Computed values

According to DFT (r2SCAN), the point defect Zr$_\text{Al}$ in copper dialuminide (space group I4/mcm) has a μ(Zr) of 0.0 μ_B, a relaxation volume of 7.8 Å3, a minimum Zr-Al distance of 2.79 angstrom and a minimum Zr-Cu distance of 2.85 angstrom.

At the DFT (r2SCAN) level, Zr interstitial in a-Ti$_{37}$Al$_{27}$C$_{36}$ (starting positions at the largest voids, after relaxation, mean over sites) (remark: a learned potential made the glass) shows a magnetic moment of Zr at its equilibrium site of 0.0 μ_B and a first-neighbour distance of the Zr atom at its local energy minimum of 2.26 angstrom.